1. reaction MoH2Cp2(g) → Mo(s) + 5 C2H2(g) + H2(g): CCSD(T) with measured sublimation enthalpies reaction enthalpy at 298 K 9.06 eV
2. reaction Rh(CH2CHCH2)(CO)2(g) + 3 O3(g) → Rh(s) + 5/6 CH3CHCH2(g) + 5/2 CO2(g) + 3 O2(g): ωB97M(2) with measured sublimation enthalpies (remark: the same calculation in ωB97M-V missed its lab check) reaction enthalpy at 298 K -13.23 eV